HgPdTeO6 in #163 was studied in r²SCAN, where its 5d-projected electron count per Hg site in the occupied bands equals 9.9, its Hg 5d-band center vs. VBM (occupied states) equals -4.66 eV, its 4d-projected electron count per Pd site in the occupied bands equals 7.8, its Pd 4d-band center vs. VBM (occupied states) equals -3.64 eV, its 5s-projected electron count per Te site in the occupied bands equals 0.7 and its Te 5s-band center vs. VBM (occupied states) equals -9.67 eV.
Within r²SCAN+rVV10, BaZrSe3 in Pnma is found to have an energy above the convex hull of 27 meV/atom, a cohesive energy per atom of 5.20 eV atom⁻¹ and a volumetric mass density of 5.50 g/cm^3.
Within r²SCAN+rVV10, InOBr in #59 is found to have an average Bader charge of In of 1.83 e, an average Bader charge of O of -1.30 e and an average Bader charge of Br of -0.53 e.
Ru6ZnSi5 in #71 was studied in r²SCAN, where its color coordinate L* equals 67, its a* coordinate in CIELAB color space equals -3, its b* (CIELAB color) equals -6 and its colour coordinate C* (CIELAB) equals 7.
Within HSE, Tl3Sc(AsO4)2 in #164 is found to have a calculated E_g (direct) of 4.34 eV, a calculated band gap including spin-orbit coupling of 4.14 eV and a calculated direct band gap with SOC of 4.18 eV.
Rb3Mn2PdCl9 in #164 was studied in r²SCAN+U+rVV10, where its shortest Mn–Cl distance equals 2.48 Å, its shortest Pd–Cl distance equals 2.51 Å and its shortest Rb–Cl distance equals 3.52 Å.
Ba2MnPt3Sn4 in #115 was studied in r²SCAN, where its ω_p equals 3.79 eV, its √⟨v_F²⟩ equals 5.45 ×10⁵ m/s, its resistivity–mean free path product (ρλ) equals 19.4 ×10⁻¹⁶ Ω m², its minimum unscreened plasma frequency equals 2.35 eV, its largest principal value of ω_p equals 4.34 eV and its resistivity × MFP along the best axis equals 14.8 ×10⁻¹⁶ Ω m².
MoAl12 in Im-3 was studied in r²SCAN, where its DOS(E_F) equals 0.27 per eV per atom.
Within r²SCAN+rVV10, CsPaAt6 in R-3m is found to have a V/N of 51 Å³/atom.
Within r²SCAN+SOC, Cs2CuNbS4 in #70 is found to have a spin-splitting energy ΔE (VB) of 0.00 meV, a valence-band spin-splitting strength α_v of 0.00 eV Å, a conduction-band spin splitting of 0.00 meV and a conduction-band spin-splitting constant α of 0.00 eV Å.
Within r²SCAN, CaMnIn5 in #123 is found to have a saturation magnetic polarisation J_s of 0.24 T and a spin polarisation P(E_F) of -7 %.
InTiTe2 in P-3m1 was studied in r²SCAN+rVV10, where its product of resistivity and electron mean free path along the least favourable axis equals 38.1 ×10⁻¹⁶ Ω m² and its degree of transport spin polarisation equals -24 %.
Within r²SCAN+U, Na2CaNpF8 in #119 is found to have a shortest Np–F distance of 2.27 Å, a shortest Ca–F distance of 2.35 Å and a shortest Na–F distance of 2.40 Å.
Within r²SCAN+rVV10, C26H24Cl6N2O2Pt in #2 is found to have a V/N of 11 Å³/atom.
Cd(NH3)2F2 in #12 was studied in r²SCAN+rVV10, where its average Bader charge of Cd equals 1.36 e, its average Bader charge of N equals -1.20 e, its average Bader charge of H equals 0.44 e and its average Bader charge of F equals -0.81 e.
C14H8AgN5 in #15 was studied in r²SCAN+rVV10, where its 4d-projected electron count per Ag site in the occupied bands equals 9.8, its Ag 4d-band center vs. VBM (occupied states) equals -2.05 eV, its 2p-projected electron count per C site in the occupied bands equals 2.6, its C 2p-band center vs. VBM (occupied states) equals -5.68 eV, its 2p-projected electron count per N site in the occupied bands equals 3.5 and its N 2p-band center vs. VBM (occupied states) equals -4.33 eV.
Within r²SCAN+rVV10, CaMn2Bi2 in #164 is found to have an electron band mass of 0.96 m_0.
Within r²SCAN, Ag2ScAsSe4 in #74 is found to have a calculated band-gap energy of 0.1 eV.
C3H6ClN3O4 in #36 was studied in HSE, where its calculated band-gap energy equals 3.7 eV.
CuAu2Zn6 in #71 was studied in r²SCAN, where its Cu-3d N(E_F) per eV per Cu atom equals 0.064, its Au-5d N(E_F) per eV per Au atom equals 0.051 and its Zn-3d N(E_F) per eV per Zn atom equals 0.006.
Within r²SCAN+rVV10, La6P2N in #14 is found to have a DOS(E_F) of 0.72 per eV per atom.
Within HSE, Ce2EuS2F4 in #139 is found to have a calculated band-gap energy of 0.0 eV.
KLiU2S5 in #140 was studied in r²SCAN shifted to the HSE06 gap, where its n(E ⊥ c) at 589 nm equals 2.92 and its refractive index n_c at 589 nm equals 2.49.
Mg6PtCu5 in Cmmm was studied in r²SCAN, where its product of resistivity and electron mean free path along the least favourable axis equals 10.3 ×10⁻¹⁶ Ω m².